Calculated properties

Li3CoO4 (Cmmm, no. 65), element: Co; PBEsol+U+V (U and V by linear response); PBEsol+U+V max. site moment: 1.58 μB